{"compound": "RhPbCl₆", "space_group": "R3̄m", "system": "same cell size and shape as BaRhCl₆", "method": "r²SCAN", "remark": "without LO-TO splitting", "highest zone-center phonon frequency [cm-1]": 340}
{"compound": "Zn3SSe2", "space_group": "I-4m2", "system": "+2.4% biaxial strain in the (001) plane", "method": "GGA-PBEsol", "volume [Å³/atom]": 21.6}
{"compound": "Al2GaPO7", "space_group": "Cm", "method": "GGA-PBEsol", "shear modulus (Hill average) [GPa]": 76.01, "Young's modulus (Hill average) [GPa]": 198.8, "highest zone-centre vibration of the computed cell [cm⁻¹]": 1152, "energy of mixing from Al3PO7 and Ga3PO7 in the R3m structure [meV/atom]": 1.975, "Poisson's ratio (Hill average)": 0.308, "longitudinal speed of sound in a polycrystal [km/s]": 8.450}
{"compound": "LiSrAs", "space_group": "P6̄m2", "method": "evGW0@r2SCAN", "calculated smallest direct gap [eV]": 1.839}
{"compound": "MoTaNb₄", "space_group": "P3̄m1", "method": "HSE", "formation energy [eV/atom]": -0.04}
{"compound": "HfMnF₆", "space_group": "P1̄", "method": "HISS", "remark": "doubtful", "mean electron effective mass [m_e]": 0.63}
{"compound": "GaPt₂TiSr", "space_group": "I4̄m2", "system": "-0.5% isotropic strain within the (001) plane", "method": "GGA-PBEsol", "lowest optical phonon at the zone centre (negative if imaginary) [cm⁻¹]": 95.48}
{"compound": "full-Heusler Fe₂MnSi", "system": "+1.5% strain along the [001] axis, no transverse cell relaxation", "method": "r²SCAN", "remark": "doubtful", "lowest optical phonon at the zone centre (negative if imaginary) [cm⁻¹]": 223.7}
{"compound": "PdZn7", "space_group": "Fm-3m", "method": "optB86b-vdW", "density of states within about 0.2 eV of the Fermi level [states/eV per atom]": 0.265}
{"compound": "hexagonal perovskite barium nickelate", "system": "-3% strain along the [0001] axis, no transverse cell relaxation", "method": "GGA-PBEsol", "remark": "without LO-TO splitting", "highest zone-center phonon frequency [cm-1]": 674}
{"compound": "ScInK₂S₄", "space_group": "P3̄m1", "method": "GGA-PBEsol", "calculated band gap [eV]": 1.89}
{"compound": "OsAsSb", "space_group": "Pmn2₁", "method": "TASK", "mean electron effective mass [m_e]": 0.66}